Calculated properties

| crystal | symmetry | case | functional | remark | result |
|---|---|---|---|---|---|
| C2H8MnN2O4Te2 | P2_1/c | 8 GPa | HSE06 hybrid DFT | - | largest atomic spin magnetic moment 4.290 μ_B |
| Ba4Bi2S | I4/mmm | - | PBE0 | - | computed minimum direct energy gap 1.488 eV |
| CeLuK2F8 | P4/mmm | - | r2SCAN meta-GGA | - | computed Eg 0.00 eV |
| IrAl2BiO8 | Cmmm | - | SevenNet-l3i5 (machine-learned potential) | without LO-TO splitting | ω_max(Γ) 733 cm^-1 |